r2SCAN with HSE06 band edges run on cubic perovskite SrTiO₃, Ta on the Sr site, under the most favourable growth conditions for the dopant, Δμ_Ta = -0.55 eV and Δμ_Sr = -2.83 eV relative to the elemental phases (remark: not checked against measurements) finished: formation energy with Fermi level at valence band top (charge +3) = -7.81 eV, formation energy with Fermi level in mid gap = -2.81 eV
r2SCAN + SOC run on Y3Zn11 in Immm, r2SCAN structure, axes a < b < c finished: ballistic conductance per area (across the (111) plane) = 0.538 ×10¹⁵ S/m²
r2SCAN+rVV10 run on (001)-oriented freestanding β-Ga₂O₃ (C2/m) film 2 cation layers thick, indices in the a, b, c = 12.2, 3.0, 5.8 Å setting, adsorbate-free (remark: not checked against measurements; the film left that phase as it relaxed, and what it became depends on the search) finished: excess stress per face along the cell's 3.04 Å edge (positive if tensile) = -1.17 N/m, excess stress per face perpendicular to the cell's 3.04 Å edge (positive if tensile) = 5.06 N/m, magnitude of the shear excess stress per face along the cell's 3.04 Å edge = 0.01 N/m
ωB97M-V//ωB97X-D3(BJ) run on gas-phase dissociation BF3(PMe3) → BF2(PMe3) + F (remark: not checked against measurements) finished: bond dissociation energy at 0 K = 6.98 eV
ωB97X-D3(BJ) run on the transition state of the gas-phase oxidative addition Rh(CH2CHCH2)(CO) + CH3CH2I → Rh(CH2CHCH2)(C2H5)I(CO), singlet path finished: C-I distance (breaking bond) = 2.34 Å, C-I Mayer bond order (breaking bond) = 0.70, Rh-C distance (forming bond) = 2.28 Å, Rh-C Mayer bond order (forming bond) = 0.37, Rh-I distance (forming bond) = 2.64 Å, Rh-I Mayer bond order (forming bond) = 0.58
PBEsol run on polar o-ZrO₂ with 12.5% of the cations replaced by Lu and 3.12% of the O sites left vacant as compensation, zero external stress, random alloy modelled by one Zr₂₈Lu₄O₆₂ SQS (remark: not checked against measurements) finished: lattice constant a = 5.243 Å, lattice constant b = 5.086 Å, lattice constant c = 5.111 Å
transition-state theory on PBEsol run on a single Co adatom on Ru(0001) with Al in a quarter of its top layer (remark: not checked against measurements; the added element's arrangement is assumed) finished: rate per path of hopping in the easiest direction (25 °C) = 41 s⁻¹, rate per path of hopping in the easiest direction (100 °C) = 6400 s⁻¹, rate per path of hopping in the easiest direction (250 °C) = 2e+06 s⁻¹, rate per path of hopping in the easiest direction (400 °C) = 4.9e+07 s⁻¹
r2SCAN-D4/SMD//B3LYP-D4 run on HF₂⁻ attack on a Zr(OH)₃-OZr(OH)₃ cluster representing ZrO₂ with Zr–O bond rupture in aqueous medium, with 3 extra explicit water molecules and 1 M etchant, route where the new group first attaches to the metal (remark: this method missed its lab check; the change with temperature is unreliable; the metal has fewer neighbors than in many solids, so may react far more easily than its film; the metal may hold too few waters; ωB97M-V's barriers on metals are below measured ones; forms with a further bridge, which can be much lower, were left out) finished: log10 of the Eyring rate per bond in s⁻¹ (80 °C, 1 mol/L of etchant) = 5.5
binary-encounter-Bethe (BEB) theory on Hartree-Fock orbitals with an ωB97M-V threshold run on gaseous InMe, name: methylindium (remark: not checked against measurements) finished: total electron-impact ionization cross section at 50 eV = 7.68 Å², total electron-impact ionization cross section at 70 eV = 7.88 Å², total electron-impact ionization cross section at 100 eV = 7.52 Å², total electron-impact ionization cross section at 200 eV = 5.96 Å², total electron-impact ionization cross section at 500 eV = 3.58 Å², total electron-impact ionization cross section at 1000 eV = 2.21 Å²
r2SCAN-D4//ωB97X-D3(BJ) run on the gas-phase protolysis MoH2Cp2 + N2H4 → MoH2(NH2NH)Cp + CpH (remark: the same calculation in ωB97M-V missed its lab check on activation energies; the saddle lies below the separated products) finished: activation enthalpy at 298 K (from separated reactants, singlet path) = 128.9 kJ/mol
r2SCAN run on monoclinic HfO₂ in P2₁/c, S on the O site, 3-fold Hf-coordinated O site, mean distance 2.08 Å, total magnetic moment 0 μB for q = 0 and 1 μB for q = -1 (remark: one charge would lose its carrier to a band; this method missed its lab check) finished: transition level above valence band (0/-1) = 4.70 eV, transition level below conduction band (0/-1) = -0.11 eV
HSE06 + Boltzmann transport with a constant mean free path run on NaCu4S4 in P-3m1, r2SCAN structure (remark: the same calculation in r2SCAN missed its lab check; so anisotropic that a polycrystal's value can lie far from the mean; numerically unsure, as it hardly conducts in one direction) finished: ordinary weak-field Hall coefficient at 295 K (negative if electron-like) (field along a) = 7.99 ×10⁻¹⁰ m³/C, ordinary weak-field Hall coefficient at 295 K (negative if electron-like) (field along c) = 10.3 ×10⁻¹⁰ m³/C, ordinary weak-field Hall coefficient at 295 K (negative if electron-like) (averaged over directions) = 8.75 ×10⁻¹⁰ m³/C